Computed values

[HISS] O vacancy with added H and OH near the interface of SiO2 on the polar faces of 4H-SiC, 0.9 Å into the amorphous SiO2 from interface 1, the Si face, (0001), of 4H-SiC against SiO2 (remark: one site in one model; a lower structure may be missing; the same calculation in HSE06 missed its lab check): transition level above valence band of 4H-SiC (+2/+1) = 1.28 eV, transition level above valence band of 4H-SiC (+1/0) = 2.60 eV